Computed values

| Compound | System | Method | Kinetic energy of the SiF along the normal (at 8.8 fs) [eV] | Kinetic energy of the SiF along the normal (at 19.3 fs) [eV] | Kinetic energy of the SiF along the normal (at 29.8 fs) [eV] | Kinetic energy of the SiF along the normal (at 44.8 fs) [eV] | Kinetic energy of the SiF along the normal (at 61.3 fs) [eV] | Kinetic energy of the SiF along the normal (at 79.3 fs) [eV] |
|---|---|---|---|---|---|---|---|---|
| bare p(2×2) buckled-dimer (100) surface of silicon modified by adding 3.4 HF per square nanometer | recoil ejection of SiF from the surface, kick along the outward normal to the group SiF as a whole, which has 3 Si-Si bonds to the surface and whose Si lies 1.51 Å below the highest atom, 1.18 nm² cell at 0 K, one trajectory after a recoil of 8.667 eV | r2SCAN molecular dynamics | 7.69 | 5.38 | 3.65 | 2.62 | 2.06 | 1.52 |